Simulation summary

Ni at the Sn position (NiSn) in rutile SnO2 (1-in-8 replacement) was studied in DFT (r2SCAN), where its ΔE_sub equals 4.38 eV.